compound	symmetry	case	expt.	method	remark	electron affinity χ [eV]
Hf3TiSe8	-	neutral Ti-on-Hf antisite in a sheet, 36-atom cell	-	DFT-PBE	-	5.26
In5GaSe6	Cm	sheet, 1 layer	-	PBE+D3(BJ)	doubtful	4.32
orthorhombic tridymite (SiO2)	C2221	(110) surface plane, 4.4 Å film	SiO2 (amorphous): electron affinity = 0.9 eV (300 K, approximate)	HSE06@PBE	-	2.35
scheelite ZrGeO4(001)	-	10.7 Å film	-	DFT-PBE	-	3.87
Ta2O5	Pmmn	(010) surface, 19.5 Å film	Ta2O5 (phase not stated): electron affinity = 3.3 eV	HSE06@PBE	-	4.02
MoSTe	P-3m1	sheet, 3 layers	-	DFT (LDA)	doubtful	3.81
ordered In0.5Ga0.5S	-	2D form	-	DFT-PBEsol	-	4.30
wurtzite GaP(11-20)	-	7.8 Å film	GaP (F-43m): electron affinity = 4 eV (300 K)	DFT-PBE	-	3.81
orthorhombic MgGeN2(010)	Pna21	6.6 Å film	-	DFT-PBEsol	-	3.43
BiSbTe3	P2/m	sheet, 1 layer	-	r2SCAN+rVV10	-	4.20
In2GaSe3	-	2D form	-	DFT-r2SCAN	-	3.74
CdZn2S2Se(11-20)	P3m1	3.9 Å film	-	DFT-r2SCAN	-	3.40
ordered Sn0.5Ge0.5S0.75Te0.25	Pm	2D form, 1 layer	-	rev-vdW-DF2	doubtful	4.39
LiCl(10-10)	P63mc	6.8 Å film	-	DFT (LDA)	-	2.15
4H-ZnSe(10-10)	-	10.4 Å film	ZnSe (F-43m): electron affinity = 4.09 eV (300 K)	HSE06@PBE	-	3.82
BAs	P63/mmc	2D form, 4 layers	-	DFT-HSE06	-	4.88